Calculated properties

DFT-r2SCAN gives AsCuLiPd (No. 216) a heat of formation of -0.34 eV/atom.
DFT-r2SCAN gives LuS2Sc (No. 59) a heat of formation of -2.09 eV/atom.
DFT-r2SCAN predicts that CaPtO2 (P4/mmm) has a heat of formation of -1.69 eV/atom.
r2SCAN+rVV10 predicts that Tl2IBr (Fm-3m) has a heat of formation of -0.82 eV/atom.
DFT-r2SCAN gives In2LuMg (No. 63) a heat of formation of -0.38 eV/atom.
HSE06+D3 gives LiZnAs (Pnma) a heat of formation of -0.59 eV/atom.
DFT-r2SCAN predicts that B2CaH6 (No. 148) has a heat of formation of -0.38 eV/atom.
r2SCAN+rVV10 gives AgCsF6 (No. 166) a heat of formation of -1.56 eV/atom.